DFT results

formula	space group	method	result
Hf3 Ni2 Sc1	Pmc2_1, no. 26	DFT (r2SCAN)	electric field gradient V_zz at Sc -1.48 ×10²¹ V/m²; η of the EFG at Sc 0.26; Sc quadrupolar coupling constant C_Q (absolute value) 7.85 MHz; highest Sc NQR frequency 1.67 MHz
Cs2 O4 Ta1 Tl1	Imm2, no. 44	DFT (r2SCAN)	electric field gradient V_zz at Ta -9.83 ×10²¹ V/m²; η of the EFG at Ta 0.10; Ta quadrupolar coupling constant C_Q (absolute value) 754 MHz; highest Ta NQR frequency 161 MHz
Ga1 I6 Rb2 Sc1	R-3, no. 148	r2SCAN+rVV10	electric field gradient V_zz at Rb 1.72 ×10²¹ V/m²; η of the EFG at Rb 0.00; Rb quadrupolar coupling constant C_Q (absolute value) 5.55 MHz; highest Rb NQR frequency 2.77 MHz; electric field gradient V_zz at Sc 0.27 ×10²¹ V/m²; η of the EFG at Sc 0.00
La2AgGa4Al3	P-4m2	DFT (r2SCAN)	electric field gradient V_zz at La 3.88 ×10²¹ V/m²; η of the EFG at La 0.65; La quadrupolar coupling constant C_Q (absolute value) 19.3 MHz; highest La NQR frequency 3.95 MHz; electric field gradient V_zz at Ag -4.67 ×10²¹ V/m²; η of the EFG at Ag 0.00
Br1 Cl5 Cs2 Hf1	I4mm, no. 107	r2SCAN+rVV10	electric field gradient V_zz at Cs -1.36 ×10²¹ V/m²; η of the EFG at Cs 0.05; Cs quadrupolar coupling constant C_Q (absolute value) 0.113 MHz; highest Cs NQR frequency 0.024 MHz; electric field gradient V_zz at Hf 4.31 ×10²¹ V/m²; η of the EFG at Hf 0.00
C16H6O8Pb2	C2/m, no. 12	r2SCAN+rVV10	electric field gradient V_zz at Pb -31.4 ×10²¹ V/m²; η of the EFG at Pb 0.70
Mg1 Rh2 Y1	P4/mmm, no. 123	DFT (r2SCAN)	electric field gradient V_zz at Y -2.37 ×10²¹ V/m²; η of the EFG at Y 0.00; electric field gradient V_zz at Mg 0.12 ×10²¹ V/m²; η of the EFG at Mg 0.00; Mg quadrupolar coupling constant C_Q (absolute value) 0.559 MHz; highest Mg NQR frequency 0.168 MHz
Ni1 S1 Te1	P3m1, no. 156	r2SCAN+rVV10	electric field gradient V_zz at S 3.29 ×10²¹ V/m²; η of the EFG at S 0.00; S quadrupolar coupling constant C_Q (absolute value) 5.53 MHz; highest S NQR frequency 2.76 MHz
Ba4 La1 O12 Sn3	Im-3m, no. 229	DFT (r2SCAN)	electric field gradient V_zz at Ba 4.99 ×10²¹ V/m²; η of the EFG at Ba 0.00; Ba quadrupolar coupling constant C_Q (absolute value) 28.5 MHz; highest Ba NQR frequency 14.2 MHz; electric field gradient V_zz at La 0.00 ×10²¹ V/m²; electric field gradient V_zz at Sn -19.5 ×10²¹ V/m²
In2 Li1 Pa1 Te4	P2/m, no. 10	r2SCAN+rVV10	electric field gradient V_zz at Li 0.01 ×10²¹ V/m²
Co4 Ge2 Zn1	R-3m, no. 166	DFT (r2SCAN)	electric field gradient V_zz at Zn 0.24 ×10²¹ V/m²; η of the EFG at Zn 0.94; Zn quadrupolar coupling constant C_Q (absolute value) 0.721 MHz; highest Zn NQR frequency 0.193 MHz; electric field gradient V_zz at Ge 1.32 ×10²¹ V/m²; η of the EFG at Ge 0.37
Au1 Ni1 Sn2 Sr1	P4/nmm, no. 129	DFT (r2SCAN)	electric field gradient V_zz at Sr 0.75 ×10²¹ V/m²; η of the EFG at Sr 0.00; Sr quadrupolar coupling constant C_Q (absolute value) 5.52 MHz; highest Sr NQR frequency 0.919 MHz; electric field gradient V_zz at Ni -1.92 ×10²¹ V/m²; η of the EFG at Ni 0.00
LaY5Te6	C2/m	r2SCAN+rVV10	electric field gradient V_zz at La -1.24 ×10²¹ V/m²; η of the EFG at La 0.12; La quadrupolar coupling constant C_Q (absolute value) 6.19 MHz; highest La NQR frequency 1.32 MHz
Br7 In3 S1	P3m1, no. 156	r2SCAN+rVV10	electric field gradient V_zz at In -3.26 ×10²¹ V/m²; η of the EFG at In 0.01; In quadrupolar coupling constant C_Q (absolute value) 60.9 MHz; highest In NQR frequency 10.1 MHz; electric field gradient V_zz at S -4.89 ×10²¹ V/m²; η of the EFG at S 0.00
Ba3 In1 Zn2	P4/mmm, no. 123	DFT (r2SCAN)	electric field gradient V_zz at Zn 0.70 ×10²¹ V/m²; η of the EFG at Zn 0.00; Zn quadrupolar coupling constant C_Q (absolute value) 2.06 MHz; highest Zn NQR frequency 0.618 MHz; electric field gradient V_zz at In -6.11 ×10²¹ V/m²; η of the EFG at In 0.00
Ba8RhPt3	R-3m	r2SCAN+rVV10	electric field gradient V_zz at Rh -1.18 ×10²¹ V/m²; η of the EFG at Rh 0.00
Co1 Sc1 Si2	Cmcm, no. 63	DFT (r2SCAN)	electric field gradient V_zz at Sc -2.42 ×10²¹ V/m²; η of the EFG at Sc 0.61; Sc quadrupolar coupling constant C_Q (absolute value) 12.9 MHz; highest Sc NQR frequency 2.66 MHz; electric field gradient V_zz at Co 4.50 ×10²¹ V/m²; η of the EFG at Co 0.80
In1 La1 Zn3	Cmme, no. 67	DFT (r2SCAN)	electric field gradient V_zz at La 6.08 ×10²¹ V/m²; η of the EFG at La 0.03; La quadrupolar coupling constant C_Q (absolute value) 30.3 MHz; highest La NQR frequency 6.49 MHz; electric field gradient V_zz at In -10.5 ×10²¹ V/m²; η of the EFG at In 0.31
Hg1 In2 S3 Te1	P1, no. 1	r2SCAN+rVV10	electric field gradient V_zz at Te -15.2 ×10²¹ V/m²; η of the EFG at Te 0.30
NaTlTiO3	C2/c	DFT (r2SCAN)	electric field gradient V_zz at Ti -1.91 ×10²¹ V/m²; η of the EFG at Ti 0.88; Ti quadrupolar coupling constant C_Q (absolute value) 11.4 MHz; highest Ti NQR frequency 2.23 MHz
Ba1 La1 Sn3	Cmcm, no. 63	DFT (r2SCAN)	electric field gradient V_zz at Ba -4.11 ×10²¹ V/m²; η of the EFG at Ba 0.34; Ba quadrupolar coupling constant C_Q (absolute value) 23.5 MHz; highest Ba NQR frequency 12.0 MHz; electric field gradient V_zz at La 2.63 ×10²¹ V/m²; η of the EFG at La 0.30
Ag9 Ba1 Zn3	C2/m, no. 12	DFT (r2SCAN)	electric field gradient V_zz at Ba 2.62 ×10²¹ V/m²; η of the EFG at Ba 0.74; Ba quadrupolar coupling constant C_Q (absolute value) 15.0 MHz; highest Ba NQR frequency 8.13 MHz
Ag1 Ba2 P1	R-3m, no. 166	r2SCAN+rVV10	electric field gradient V_zz at P 1.25 ×10²¹ V/m²; η of the EFG at P 0.00
ordered Mg0.5Hg0.25Cd0.25Se	I-42m, no. 121	r2SCAN+rVV10	electric field gradient V_zz at Mg 0.32 ×10²¹ V/m²; η of the EFG at Mg 0.00; Mg quadrupolar coupling constant C_Q (absolute value) 1.53 MHz; highest Mg NQR frequency 0.459 MHz; electric field gradient V_zz at Cd -1.39 ×10²¹ V/m²; η of the EFG at Cd 0.00